Calculated properties

PtO2 (space group Pa-3), +2.4% biaxial strain in the (111) plane, other dimensions held by GGA-PBEsol -> strain energy 20.13 meV/atom, mean biaxial stress (tension positive) 13.31 GPa
Zr4N3 (space group #160), biaxial ε_∥ = -0.8%, (0001) plane by GGA-PBEsol -> strain energy 2.215 meV/atom, mean biaxial stress (tension positive) -3.426 GPa
Ni3Ag3Sn2 (space group #99), biaxial ε_∥ = -2.4%, (001) plane by GGA-PBEsol (remark: doubtful) -> strain energy 3.714 meV/atom
Ca2Cu3PdGe2P2 (space group #5), biaxial ε_∥ = +1.6%, (001) plane by SevenNet-0 (machine-learned potential) -> strain energy 1.986 meV/atom, mean biaxial stress (tension positive) 1.182 GPa
ScO2 (space group #12), biaxial ε_∥ = -2.4%, (001) plane by GGA-PBEsol (remark: doubtful: two programs disagree under PBEsol) -> strain energy 12.39 meV/atom
SrO2 (space group I4/mmm), +1% uniaxial strain along [100] by GGA-PBEsol -> strain energy 0.605 meV/atom, uniaxial normal stress (compression negative) 1.424 GPa
H6SeSBr2 (space group #160), biaxial ε_∥ = -1%, (0001) plane by MACE-MPA-0+D3(BJ) (machine-learned potential) -> strain energy 0.271 meV/atom, mean biaxial stress (tension positive) -0.261 GPa
YIr2In (space group #194), ε_[1-100] = +4.5%, uniaxial by GGA-PBEsol -> strain energy 7.817 meV/atom, uniaxial normal stress (compression negative) 1.318 GPa
SrHOF (space group #186), +3% [1-100]/[11-20] shear strain by GGA-PBEsol -> strain energy 0.717 meV/atom, σ_shear 0.581 GPa
Sn6Ge5Si (space group #156), biaxial ε_∥ = -1.6%, (0001) plane by GFN1-xTB (tight binding) -> strain energy 3.713 meV/atom, mean biaxial stress (tension positive) -1.291 GPa
In2Al2NAs3 (space group Amm2), +2.25% shear strain between [100] and [001] by GGA-PBEsol -> strain energy 1.233 meV/atom, σ_shear 0.824 GPa
Y4Rh2Co2BC (space group I4/mmm), -1.5% uniaxial strain along [001] by HSE (remark: doubtful) -> strain energy 3.789 meV/atom, uniaxial normal stress (compression negative) -4.618 GPa
Sb2AsS2 (space group C2/m), +1.5% biaxial strain in the (100) plane by r2SCAN+D3(BJ) -> strain energy 2.653 meV/atom, mean biaxial stress (tension positive) 1.149 GPa
BaCaTi2O6 (space group Pmm2), +2.4% biaxial strain in the (100) plane, other dimensions held by GGA-PBEsol -> strain energy 10.89 meV/atom, mean biaxial stress (tension positive) 5.442 GPa
Ba4Hf3S10 (space group I4/mmm), +3.6% shear strain between [100] and [001] by MACE-MPA-0+D3(BJ) (machine-learned potential) -> strain energy 2.288 meV/atom, σ_shear 0.812 GPa
Ti3Te4 (space group #148), biaxial ε_∥ = -1%, (0001) plane by r²SCAN -> strain energy 0.708 meV/atom, mean biaxial stress (tension positive) -0.394 GPa
PbCdSTe (space group #160), biaxial ε_∥ = +3%, (0001) plane by MACE-MPA-0 (machine-learned potential) -> strain energy 9.805 meV/atom, mean biaxial stress (tension positive) 1.836 GPa
In3B2As5 (space group #44), biaxial ε_∥ = -1.5%, (100) plane by PET-OMAD-S (machine-learned potential) -> strain energy 4.949 meV/atom, mean biaxial stress (tension positive) -2.491 GPa
HfGa2-type TiAl2, +1.5% (001) biaxial strain, out-of-plane dimension fixed by EAM (force field) -> strain energy 6.074 meV/atom, mean biaxial stress (tension positive) 3.714 GPa
Pb4Ga4GeS12 (space group #114), biaxial ε_∥ = +2.4%, (001) plane by PET-OMAD-S (machine-learned potential) -> strain energy 5.185 meV/atom, mean biaxial stress (tension positive) 1.426 GPa
L12 TiPd3, biaxial ε_∥ = -2.4%, (111) plane by mBEEF -> strain energy 23.70 meV/atom, mean biaxial stress (tension positive) -11.20 GPa
LuCu2O4 (space group #88), +2% [001] uniaxial strain, lateral dimensions fixed by SevenNet-l3i5 (machine-learned potential) -> strain energy 4.631 meV/atom, uniaxial normal stress (compression negative) 6.755 GPa
IrGa2O6 (space group Pnnm), -2% uniaxial strain along [100] by MACE-MPA-0 (machine-learned potential) -> strain energy 0.542 meV/atom, uniaxial normal stress (compression negative) -0.785 GPa
Pd2In3 (space group #164), biaxial ε_∥ = -3%, (10-10) plane by r²SCAN (remark: doubtful) -> strain energy 21.77 meV/atom
Cd5S4Se (space group #160), biaxial ε_∥ = -1%, (0001) plane by PET-OMAD-S (machine-learned potential) -> strain energy 1.543 meV/atom, mean biaxial stress (tension positive) -0.963 GPa
Cu3Mo13 (space group Amm2), +2.25% shear strain between [100] and [001] by EAM (force field) -> strain energy 2.441 meV/atom, σ_shear 2.278 GPa
Ti2VNi3 (space group #166), ε_[1-100] = -1%, uniaxial by MEAM (force field) -> strain energy 0.948 meV/atom, uniaxial normal stress (compression negative) -2.204 GPa
Ga3AlPSb3 (space group #160), biaxial ε_∥ = +0.5%, (0001) plane by PET-OMAD-S (machine-learned potential) -> strain energy 0.485 meV/atom, mean biaxial stress (tension positive) 0.568 GPa
MgCdAgInS4 (space group Cm), +3.6% shear strain between [001] and [010] by PET-MAD-S 1.6 (machine-learned potential) -> strain energy 1.334 meV/atom, σ_shear 0.515 GPa
B1 PbS, +1% (110) biaxial strain, out-of-plane dimension fixed by AM05 -> strain energy 2.200 meV/atom, mean biaxial stress (tension positive) 1.310 GPa
Ti3InN (space group Pm-3m), +2.4% biaxial strain in the (111) plane by GGA-PBEsol -> strain energy 10.37 meV/atom, mean biaxial stress (tension positive) 5.034 GPa
TiS3 (space group #11), +4.5% [010]/[001] shear strain by SCAN+rVV10 -> strain energy 1.515 meV/atom, σ_shear 1.108 GPa